orthorhombic perovskite potassium niobate (+3% shear, axes [001] and [100]) was studied in HSE06, where its mean distance to the nearest neighbour equals 2.045 Å, its shortest distance from Nb to its first shell of neighbours equals 1.855 Å and its longest distance from Nb to its first shell of neighbours equals 2.205 Å.

Within PBEsol, tetrataenite (FeNi) (+2.25% shear, axes [001] and [100]) is found to have a mean distance to the nearest neighbour of 2.463 Å, a shortest distance from Ni to its first shell of neighbours of 2.463 Å and a longest distance from Ni to its first shell of neighbours of 2.503 Å.

monoclinic SnHgLi₂S₂Te₂ [C2] (+3.6% shear, axes [010] and [001]) was studied in HSE06, where its mean distance to the nearest neighbour equals 2.545 Å, its shortest distance from Li to its first shell of neighbours equals 2.423 Å and its longest distance from Li to its first shell of neighbours equals 2.800 Å.

Within PBEsol, Mn3Co2Pt3Ni4 [P2/m] (+1.12% shear strain between [100] and [010]) is found to have a mean distance to the nearest neighbour of 2.542 Å, a shortest distance from Pt to its first shell of neighbours of 2.548 Å and a longest distance from Pt to its first shell of neighbours of 2.663 Å.

rhombohedral Sn₂Fe₃ [R3̄m] (+3% [0001] uniaxial strain, lateral dimensions fixed) was studied in PBEsol, where its mean distance to the nearest neighbour equals 2.569 Å, its shortest distance from Sn to its first shell of neighbours equals 2.627 Å and its longest distance from Sn to its first shell of neighbours equals 3.032 Å.

Within HSE06+D3, MgGeO3 [P21/m] (+3% uniaxial strain along [010], other dimensions held) is found to have a mean distance to the nearest neighbour of 1.794 Å, a shortest distance from Ge to its first shell of neighbours of 1.720 Å and a longest distance from Ge to its first shell of neighbours of 1.792 Å.

An isolated sheet of Sn₃S₄Se₂ (in-plane εxx = εyy = +0.75%) was studied in r2SCAN, where its mean distance to the nearest neighbour equals 2.606 Å, its height between the outermost atoms equals 3.221 Å, its shortest distance from Sn to its first shell of neighbours equals 2.567 Å and its longest distance from Sn to its first shell of neighbours equals 2.711 Å.

Within r2SCAN, LuTaSe4 [P2/c] (+5.4% shear strain between [001] and [010]) is found to have a mean distance to the nearest neighbour of 2.556 Å, a shortest distance from Ta to its first shell of neighbours of 2.412 Å and a longest distance from Ta to its first shell of neighbours of 2.667 Å.

tetragonal AlIn₄CuTe₈ [P4̄2m] (using the CuGa₄AlTe₈ cell parameters) was studied in PBEsol, where its mean distance to the nearest neighbour equals 2.612 Å and its mean distance from the In site to its 4 nearest neighbours equals 2.754 Å.

Mg4In3Sn [P4/mmm] (on the lattice of Mg4In3Ga) was studied in r2SCAN, where its mean distance to the nearest neighbour equals 3.095 Å and its mean distance from the Sn site to its 12 nearest neighbours equals 3.139 Å.

rhombohedral SnPb₄S₅ [R3̄m] (+2.25% shear, axes [112̄0] and [11̄00]) was studied in r2SCAN, where its mean distance to the nearest neighbour equals 2.945 Å, its shortest distance from Pb to its first shell of neighbours equals 2.962 Å and its longest distance from Pb to its first shell of neighbours equals 3.007 Å.

Within r2SCAN, tetragonal Nb₃TaRb₄N₈ [P4̄] (using the K₄TaNb₃N₈ cell parameters) is found to have a mean distance to the nearest neighbour of 2.169 Å and a mean distance from the Rb site to its 4 nearest neighbours of 2.917 Å.

Within HSE06, LiAgB2S4 [I-4] (+3.38% shear strain between [110] and [001]) is found to have a mean distance to the nearest neighbour of 2.068 Å, a shortest distance from Li to its first shell of neighbours of 2.441 Å and a longest distance from Li to its first shell of neighbours of 2.465 Å.

Within r2SCAN, Cu2GeAs2 [I-42d] (on the lattice of Cu2GeP2) is found to have a mean distance to the nearest neighbour of 2.290 Å and a mean distance from the As site to its 5 nearest neighbours of 2.312 Å.

Within r2SCAN, hexagonal SnPdSc [P6̄2m] (+2% [0001] uniaxial strain, lateral dimensions fixed) is found to have a mean distance to the nearest neighbour of 2.819 Å, a shortest distance from Pd to its first shell of neighbours of 2.750 Å and a longest distance from Pd to its first shell of neighbours of 2.956 Å.

Within r2SCAN, orthorhombic V₂NbSi₆ [C222] (using the NbV₂Ge₆ cell parameters) is found to have a mean distance to the nearest neighbour of 2.585 Å and a mean distance from the Si site to its first shell of neighbours of 2.842 Å.